Crystal & Symmetry & Case & Method & Remark & Highest zone-center phonon [cm-1] \\
\hline
HfTiMnNi & P4mm & on the lattice of HfTiMnRh & r²SCAN & without LO-TO splitting & 294 \\